Calculated properties

| Compound | Space group | Method | Remark | Calculated bandgap energy [eV] | measured |
|---|---|---|---|---|---|
| Pd6Au2Zn | C2/m | r²SCAN | - | 0.00 | - |
| YSc2Au3 | P4/mmm | r²SCAN | - | 0.00 | - |
| Ba2CuP2 | C2/m | HSE | - | 0.32 | - |
| Rb3NaCu2F9 | P-3m1 | HSE | - | 0.98 | - |
| Ba2IrGa3 | P63/mmc | r²SCAN | - | 0.00 | - |
| Cs2HgI2Br2 | P21/m | r2SCAN+rVV10 | - | 2.62 | - |
| Gd3AgGeS7 | P63 | r²SCAN | - | 2.12 | - |
| Rh2PdPt9 | P4/mmm | HSE | - | 0.00 | - |
| U2V2O11 | P21/c | HSE | - | 4.21 | - |
| CuPS4 | C2/c | HSE | - | 1.71 | - |
| Ca11Sb10 | I4/mmm | HSE | - | 0.00 | - |
| Lu6SeO12 | R-3 | HSE | - | 3.63 | - |
| CsCoMnCl6 | C2 | HSE | - | 1.66 | - |
| RbTl2HoCl6 | R3 | HSE | 4f levels left out | 5.25 | - |
| TaCr4Al | F-43m | HSE | - | 0.00 | - |
| Zn2SnSe4 | P-42m | HSE | - | 1.34 | - |
| ScMnAsO | P4/nmm | r²SCAN | - | 0.41 | - |
| Cs2AlF5 | Pmn21 | HSE | - | 8.08 | - |
| CaPbCdCl6 | P-31c | r2SCAN+rVV10 | - | 4.12 | - |
| K2LiAgF6 | Fm-3m | HSE | - | 2.68 | - |
| C14H13Cl2NO3 | P-1 | HSE | - | 3.31 | - |
| Na2CeGeTe4 | P2/m | HSE | - | 0.81 | - |
| C12H9Cl4N2O2 | P-1 | HSE | - | 1.24 | - |
| Pr2Ge2O7 | P1 | r²SCAN | 4f levels left out | 4.44 | - |
| SiOF2 | Pnna | r2SCAN+rVV10 | - | 7.17 | - |
| CeNpPSe | R3m | HSE | - | 0.00 | - |
| CsCdIBr2 | P21/m | HSE | - | 4.00 | - |
| Rb3KPd2As2 | Pm | HSE | - | 0.00 | - |
| chalcopyrite LiGaTe2 | - | HSE | - | 2.50 | band gap = 2.41 eV (chalcopyrite, single crystal, 298 K) |
| C9H17B10NO | P-1 | r2SCAN+rVV10 | - | 3.85 | - |
| AgTeS | P1 | HSE | - | 0.82 | - |
| Na2FeU2(C2O4)6·4H2O | P-1 | r2SCAN+U | - | 1.22 | - |